NbGe7C8 [P3m1], on the lattice of NbSi7C8 by r2SCAN => near-Fermi-level density of states (DOS, window half-width ≈ 0.4 eV) 0.113 states/eV per atom
RbKCdO2 [I4mm] by revTPSS => calculated direct band gap 1.766 eV
tetragonal Ca-Y-Pt compound Ca3YPt4 [I4/mmm, No. 139], under uniaxial strain of -0.75% in the [001] direction by HSE06 => calculated band gap 0.0 eV
monoclinic C8H18N2Te4 [C2/m, No. 12], pressurized to 1 GPa by HSE06+D3(BJ) => calculated band gap 1.0 eV
monoclinic CdAg2GeS3Se [Cm, No. 8] by r2SCAN => V/N 24 Å3/atom
tetragonal Zn2SiTe4 [I-42m, No. 121] by MACE-MPA-0 (machine-learned potential) => ΔH_f -0.3 eV/atom
rhombohedral tungsten molybdenum oxide (WMoO6) [R3m, No. 160], -1.5% equibiaxial strain in (0001), other strain components zero by MS2 (remark: doubtful) => reciprocal of the direction-averaged inverse hole effective mass 1.637 m_e
monoclinic Ti3Si5Ge [C2, No. 5], under uniaxial strain of -0.75% in the [100] direction by HSE06 => V/N 14 Å3/atom